1. tetragonal Pu₂Pt₂Sn (space group P4/mbm, tetragonal): PET-OMat-S (machine-learned potential) softest optical mode frequency at q = 0 (negative if unstable) 49.90 cm⁻¹